Crystal & System & Functional & Remark & Result \\
\hline
thermal ALD of Al3Ta on Al-terminated Al3Ta(110) from Ta((CH3)3CN)(N(CH3)2)3, then Al(N(CH3)2)3, then H2 & doses: 10 Pa for 2 s then 100 Pa for 10 s then 100 Pa for 10 s, with 5 s purges & a mean-field microkinetic model on RPBE//rev-vdW-DF2 (worse than guessing on published processes) & this model missed its lab check; growth from the precursor alone may be false; the model has no sink for the precursor's carbon, so any that stays limits growth; saturation is unsure, as dense layers rebuild the surface; no growth of Al3Ta; that may be false, as this functional puts deposition too far uphill; the co-reactant alone keeps depositing its own metal; not yet steady & net Al loading per cycle at T = 300 °C 0.49 atoms/nm²; net Ta loading per cycle at T = 300 °C 0.00 atoms/nm² \\
amorphous indium gallium zinc oxide with an atomic ratio of In:Ga:Zn = 5:1:3 & O atom (bonded to 3 In and 1 Zn; 2.75 Å from the defect) at an O vacancy holding one H (charge -1; as H on metal; the missing O was bonded to 3 In and 1 Zn; nearest metals In at 1.7 Å, Zn at 2.1 Å, In at 2.5 Å, In at 2.6 Å and In at 3.4 Å) & r²SCAN & such values missed their lab check; a learned potential made the glass; it may ionize in a larger cell; metals trap two of the electrons, and in HSE06 such forms are almost never as stable as charge +1; the sign means little, as η is near 1 & ¹⁷O C_Q -2.49 MHz; ηQ 0.91 \\
freestanding anatase (I41/amd) TiO₂ (110) slab with 18 cation layers & before adsorption & r²SCAN+rVV10 & not checked against measurements & cation layer 1 effective coordination number (layers numbered from the surface, mean of top and bottom) 4.0; cation layer 2 effective coordination number (layers numbered from the surface, mean of top and bottom) 5.4; cation layer 3 effective coordination number (layers numbered from the surface, mean of top and bottom) 5.9; cation layer 4 effective coordination number (layers numbered from the surface, mean of top and bottom) 5.9; cation layer 5 effective coordination number (layers numbered from the surface, mean of top and bottom) 5.9; cation layer 6 effective coordination number (layers numbered from the surface, mean of top and bottom) 5.9 \\
two-atom system of uncharged In and Ba in free space & lowest-lying state found, central collision (b = 0), energy in the centre-of-mass frame & scalar-relativistic ωB97M-V & not checked against measurements & classical turning point at 1 eV 2.549 angstrom; classical turning point at 3 eV 2.295 angstrom; classical turning point at 10 eV 1.945 angstrom; classical turning point at 30 eV 1.620 angstrom; classical turning point at 100 eV 1.276 angstrom; classical turning point at 300 eV 1.005 angstrom \\